Calculated properties

Task: estimate the PBEsol+SOC result for Hf2Pd (I4/mmm).
Answer: critical temperature T_c (Coulomb pseudopotential μ* = 0.10) 0.13 K and critical temperature T_c (Coulomb pseudopotential μ* = 0.16) 0.00 K

Task: estimate the r2SCAN result for Sc8Te (P-62m).
Answer: critical temperature T_c (Coulomb pseudopotential μ* = 0.10) 0.48 K and critical temperature T_c (Coulomb pseudopotential μ* = 0.16) 0.00 K